[rev-vdW-DF2] 4-atom Mo cluster on hydroxylated monoclinic HfO₂(-111), with 2.3 terminal OH and 2.3 bridging OH per nm², most stable structure located, not reacted with the substrate (remark: the same calculation in r2SCAN+rVV10 missed its lab check; the intact adatom is only metastable; rests on an intact structure that is metastable against reacting with the surface): binding energy per atom against isolated adatoms (positive if bound) = 2.27 eV
[DD-PBE0 on HSE06 geometries] α-aluminum(III) oxide in R-3c, C–C complex (C_Al–C_Al), defect charge +3, electron spin 1/2, point symmetry ~C1: net spin on all the Al atoms = -0.02 electrons, net spin on all the C atoms = 0.00 electrons, net spin on all the O atoms = 1.02 electrons
[rev-vdW-DF2] bare Mo(110), band of the N-N stretch of NH2 bonded to Mo and N (mixed with the skeletal bend at Mo bonded to 10 Mo and N; one mode per cell) at the reacting site after the step N2H4 → NHNH2* + H* (N2H4 dissociates at a bond to H), 1.1 nm² cell (remark: not checked against measurements; the product may have lower forms): infrared intensity (per cell, field normal to the surface) = 2.1 km/mol
[r2SCAN+rVV10 + harmonic transition-state theory on rescaled rev-vdW-DF2 geometries and vibrations] outward diffusion of C at the Si-terminated MnP-type RhSi(011) surface, cell axes b < a < c, 1.3 C per nm², starting at the favoured site 2.15–4.3 Å deep and ending at the favoured site ≤ 2.15 Å deep (remark: not checked against measurements; a whole plane shifted sideways, so it may depend on the slab's size): log10 of the rate constant in s⁻¹ (200 °C) = 0.4, log10 of the rate constant in s⁻¹ (300 °C) = 2.6, log10 of the rate constant in s⁻¹ (400 °C) = 4.2
[rev-vdW-DF2//r2SCAN+rVV10] Si(111), with one Br on each top Si atom, etch step (*Si)3SiBr + Cl(g) → Si-Cl-Si, with the radical bridging the two atoms whose bond has parted (Cl• breaking the Si-Si back bond), 1.15 nm² cell (remark: not checked against measurements; its electronic state is in doubt; without the halogen atom's spin-orbit coupling): reaction energy (from the separated reactants to the product) = 0.38 eV
[HSE06 on r2SCAN+rVV10 geometries] orthorhombic antipolar ZrO₂ (space group No. 61, Pbca) containing scandium on 6.25% and vanadium on 6.25% of its cation sites, σ = 0, single SQS configuration, Zr₂₈Sc₂V₂O₆₄ (remark: not checked against measurements): energy relative to the polar Pca21 phase = 25.0 meV per formula unit
[DFT-r2SCAN] InP (indium monophosphide) in F-43m, ordered alloy with aluminum at a site fraction x = 1/8 on the indium sublattice, neutral In₇AlP₈ supercell, space group F-43m, (111)[11-2] shear, all other stress components relaxed (remark: not checked against measurements; earlier instabilities weren't tested): ideal shear strength (first peak of the true stress) = 4.99 GPa, engineering shear strain at the peak stress = 38.5 %, change in the ideal shear strength from the pure host's = 5.0 %
[r2SCAN molecular dynamics] Si₂N₂O (disilicon dinitride oxide), struck Si lattice atom, sinoite-type, c < b < a setting, N_3O_1 site, 200-atom supercell, 0 K, PKA direction ~3° from [-100], 15° from a nearest-neighbour bond direction, impact parameter 0.2 Å to the Si atom 3.1 Å ahead, one run with a 27.1 eV PKA: kinetic energy of the struck atom (at 36.25 fs) = 0.15 eV, kinetic energy of the struck atom (at 55.55 fs) = 0.25 eV, kinetic energy of the struck atom (at 82.85 fs) = 1.80 eV, kinetic energy of the struck atom (at 124.16 fs) = 1.31 eV, kinetic energy of the struck atom (at 185.35 fs) = 0.08 eV, kinetic energy of the struck atom (at 276.58 fs) = 0.06 eV
[TASK on r2SCAN geometries] GaP (F-43m) with Mg on 1.56% of the Ga sites (3.9×10²⁰ cm⁻³), periodic array of neutral dopants, at the undoped r2SCAN lattice, no spin-orbit coupling (remark: the same calculation in HSE06 missed its lab check): optical effective mass of the holes = 0.448 m_e, unscreened plasma energy = 1.09 eV
[RPBE//rev-vdW-DF2] SiH₃SiH₂ adsorbed on (111)-oriented, Ni/Si-terminated NiSi after prior adsorption of 8.6 CO per nm², supercell area of 1.16 nm² (remark: the same calculation in rev-vdW-DF2 missed its lab check on clean surfaces; the surface itself rearranges; the layer rearranges into a higher form than its reference, and a lower one may exist): formation energy (against SiH4(g) and H2(g)) = 1.15 eV, change in adsorption energy from the clean surface (positive if weaker) = 1.53 eV
[r2SCAN+rVV10] silylated SiO₂ (α-cristobalite, (101) face) with 2.4 –OSi(CH₃)₃ and 2.4 residual OH per nm², C atom (in a molecule with no bond to the surface; bonded to H and 2 C; one of 5 alike) of intact adsorbed benzaldehyde, surface concentration Γ = 0.61 nm⁻² (remark: one of several forms of this termination; at best metastable, as a reacted form is lower): bond length C-H = 1.08 Å, shortest bond length C-C = 1.38 Å, longest bond length C-C = 1.40 Å, height above the adsorbate-free surface's top heavy atom = 2.3 Å
[DFT-PBEsol] layered hexagonal (held flat) GaN with Lu on 33.3% of the cation sites, clamped to the wurtzite phase's (0001) plane at +2% biaxial strain, one quasi-random Ga32Lu16N48 cell (remark: not checked against measurements): energy relative to the wurtzite film = 232.7 meV per formula unit
[RPBE] diffusion of the pair of substitutional Mn and a vacancy on Rh sites in bulk CsCl-type RhAl (remark: not checked against measurements): migration barrier = 3.22 eV
[rev-vdW-DF2//r2SCAN+rVV10] hydroxylated rutile SnO₂ (110) surface with terminal and bridging OH densities of 4.7 and 4.7 nm⁻² respectively, reaction O-Sn(NMe2)3* → O-Sn(NMe2)(NMeCH2)* + HNMe2 (hydrogen transfer between ligands; following O-H* + Sn(NMe2)4 → O-Sn(NMe2)3* + HNMe2; the grafted Sn is bonded to one O and one OH of the surface), 1.29 nm² supercell (remark: not checked against measurements; a structure isn't fully relaxed; sensitive to the slab's thickness; the starting surface has a lower form): reaction energy (to the separated products, at the best site found) = 1.76 eV
[DFT-r2SCAN] CuAl₂ (copper dialuminide) in I4/mcm, (110) cleavage, C16 structure, cut between atomic planes 1.35 Å apart, with 1 Al per cell outermost on one side and 2 Al per cell on the other: traction (at a rigid opening of 0.15 Å) = 10.0 GPa, traction (at a rigid opening of 0.3 Å) = 15.2 GPa, traction (at a rigid opening of 0.45 Å) = 16.9 GPa, traction (at a rigid opening of 0.52 Å) = 17.0 GPa, traction (at a rigid opening of 0.6 Å) = 16.9 GPa, traction (at a rigid opening of 0.8 Å) = 15.6 GPa
[PBEsol ΔSCF on r2SCAN+rVV10 geometries] pristine (0001) facet of hexagonal-phase La₂O₃, Hf atom (bonded to 4 N, and to O of the surface) of intact adsorbed Hf(NMe2)4, surface concentration Γ = 0.83 nm⁻² (remark: not checked against measurements; a little less sure, as it converged slowly; less sure for a transition metal in a compound): core-level Hf 4f7/2 binding-energy shift (relative to Hf bonded to 4 N in gaseous Hf(NMe2)4) = -0.32 eV
[DFT-HSE06] interfacial N dangling bond backed by two Si and one Ga, with H added, in Si₃N₄ on the polar faces of Al₀.₂₅Ga₀.₇₅N, d = 1.1 Å into a-Si₃N₄ from the metal-polar (0001) Al₀.₂₅Ga₀.₇₅N interface (#1) (remark: one site in one model; a lower structure may be missing; not checked against measurements): binding energy (positive if bound) relative to interstitial H 5.7 Å into the amorphous Si3N4 (Fermi level at mid-gap of Al0.25Ga0.75N) = 1.55 eV
[DFT-r2SCAN] a-In–Ga–Zn–O with cation ratio In:Ga:Zn = 5:1:6, Ga atom (bonded to 4 O; 3.88 Å from the defect) at an O vacancy with one H 2.7 Å away (charge -1; as H on metal; the missing O was bonded to 2 In and 2 Zn; the metals nearest to the vacant site are In at 1.7 Å, Zn at 1.9 Å, In at 2.0 Å, Zn at 2.7 Å and Ga at 3.6 Å) (remark: such values missed their lab check; a learned potential made the glass; it may ionize in a larger cell; metals trap two of the electrons, and in HSE06 such forms are almost never as stable as charge +1): quadrupole coupling C_Q of ⁷¹Ga = 7.4 MHz, field-gradient asymmetry η = 0.63
[G0W0@ωB97X-D3(BJ)//ωB97X-D3(BJ)] gaseous ZnEt2, name: diethylzinc (DEZ) (remark: not checked against measurements): binding energy of occupied level 14 (counted from the highest, with levels of like energy grouped) = 19.9 eV, binding energy of occupied level 15 (counted from the highest, with levels of like energy grouped) = 23.6 eV
[optB88-vdW//rev-vdW-DF2] *CH₃OH → *CH₃O + *H on Ir(111) predosed with chlorine to 7.8 atoms nm⁻², supercell area of 1.03 nm² (remark: not checked against measurements; the layer rearranges into a higher form than its reference, and a lower one may exist; the search may have missed a lower arrangement of the layer): reaction energy (each species adsorbed separately) = 0.95 eV
[DFT-HSE06] monoclinic zirconium(IV) oxide in P2₁/c, Mn atom occupying a Zr lattice site, defect charge 0, electron spin 3/2, point symmetry ~C1: net spin on all the Mn atoms = 3.09 electrons, net spin on all the O atoms = -0.12 electrons, net spin on all the Zr atoms = 0.03 electrons
[optB86b-vdW on r2SCAN geometries] NbN (niobium(III) nitride) in P-6m2, vacancy-mediated migration of Fe, substitutional on the Nb site, paired with V_Nb (remark: not checked against measurements): solute-vacancy binding energy (positive if they attract) = 0.11 eV
[DFT-HSE06] paraguanajuatite (dibismuth triselenide), As atom occupying a Bi lattice site, atoms exchanged with reservoirs of the pure elements (remark: not checked against measurements): formation energy with Fermi level in mid gap = 0.78 eV, most stable charge with Fermi level in mid gap = 0.00 e, formation energy with Fermi level at valence band top (charge 0) = 0.78 eV
[RPBE//rev-vdW-DF2] reaction W((CH3)3CN)2(N(CH3)2)2(g) + 12 HCHO(g) → W(s) + 6 C2H2(g) + 12 CO(g) + 21 H2(g) + 2 N2(g) (remark: this method missed its lab check, putting depositions too far uphill): electronic reaction energy = 22.02 eV, reaction free energy with each gas at 1 bar (200 °C) = -0.46 eV, reaction free energy with each gas at 1 bar (300 °C) = -4.18 eV, reaction free energy with each gas at 1 bar (400 °C) = -7.95 eV
[LAK on r2SCAN geometries] a-In–Ga–Zn–O with cation ratio In:Ga:Zn = 1:4:1, Ga atom (bonded to 4 O at 1.83 to 1.93 Å), defect-free, melt-quenched sample 5 (remark: such values missed their lab check; a learned potential made the glass; the sign means little, as η is near 1): quadrupole coupling C_Q of ⁷¹Ga = -15.5 MHz
[optB86b-vdW on r2SCAN geometries] TiB2 in P6/mmm, Fe migration by the vacancy mechanism, on Ti's site, paired with a vacancy of Ti (remark: not checked against measurements; may not be converged with the cell's size): solute-vacancy binding energy (positive if they attract) = 0.11 eV
[HSE06 ΔSCF on r2SCAN+rVV10 geometries] hydroxylated wurtzite ZnO(0001) with a bridging OH density of 5.6 × 10¹⁴ cm⁻², surface Zn atom (bonded to 3 O, and to Cl of the adsorbate; 1.4 Å below the adsorbate-free surface's top heavy atom; one of 2 alike) beside reacted HCl (split into Cl (on Zn) and H (on O)), surface concentration Γ = 0.92 nm⁻² (remark: its lab check passed, but had no case like this; the slab has an unscreened polarization field; the slab's own field lowers the top's lines by roughly 0.2 eV against the substrate's; other products may be lower): core-level Zn 2p3/2 binding-energy shift (relative to the substrate's own line) = 0.58 eV
[HSE06 on r2SCAN+rVV10 geometries] yttrium-doped HfO₂ in the polar Pca2_1 phase, Y on 6.25% of cation sites with compensating V_O on 1.56% of O sites, 0% biaxial strain relative to the polar phase's (001) plane, lowest-energy orientation for this phase, one Hf₃₀Y₂O₆₃ SQS cell (remark: not checked against measurements): energy relative to the polar Pca21 film = 0.0 meV per formula unit
[DFT-r2SCAN] AlN in P63mc, Ca on Al's site at the threading edge (a-type) dislocation, Burgers vector 1/3⟨11-20⟩, line along [0001], glide plane (1-100), core structure: 4 ring, one defect per 10.0 Å of line: distance from Ca to its nearest atom (at the core, charge -1) = 2.34 Å, Löwdin charge of Ca (at the core, charge -1) = 1.82 e, distance of its best site from the core's centre (charge -1) = 0.5 Å, excess Voronoi volume of its best site in the clean core (charge -1) = 8.5 %
[rev-vdW-DF2 on r2SCAN+rVV10 geometries] amorphous organosilica (SiCOH) with a quarter of its siloxane linkages replaced by Si-CH₂-Si (represented by Si₃₂C₁₆O₄₈H₃₂), reaction Si-C + HBr → Si-Br + H-C of one molecule with one Si-C bond, single site chosen for a low-energy product: bond length 1.87 Å, Si under attack with 2 O and 2 C neighbors, departing C with 2 H and 2 Si neighbors and angles to the bond of 103°, 114° and 116° (remark: barely checked against measurements; the glass is a bond-switching model; other bonds change too; probably about 0.2 eV too low, to judge by coupled cluster on molecules): transition-state energy (relative to the free gas and the empty glass) = 2.84 eV, activation barrier (from the molecule's lowest state beside the bond) = 3.21 eV
[DFT-r2SCAN] a-In–Ga–Zn–O with cation ratio In:Ga:Zn = 4:1:1, H atom (of a hydroxyl; nearest O at 0.987 and 1.89 Å; its O has Zn at 2.12 Å (which has 5 O), In at 2.18 Å (5 O), In at 2.34 Å (6 O)) at interstitial H (charge +1; as a hydroxyl; nearest metals In at 2.5 Å, Zn at 2.5 Å, In at 2.6 Å, In at 2.8 Å and In at 3.0 Å) (remark: such values missed their lab check, which had only other elements; a learned potential made the glass): quadrupole coupling C_Q of ²H = 0.233 MHz, field-gradient asymmetry η = 0.06
[DFT-r2SCAN] ZrO₂:(Ge,Sn) in the polar Pca2₁ phase, on 3.12% and 3.12% of cation sites respectively, stress-free, single Zr₃₀GeSnO₆₄ special quasirandom structure, collective polarization reversal through the nonpolar tetragonal intermediate (remark: not checked against measurements): switching barrier = 24.0 meV per formula unit, energy of the reversed state relative to the start, with the dopants left in place = 4.6 meV per formula unit, spontaneous polarization (half the charge switched along c) = 44.9 μC/cm²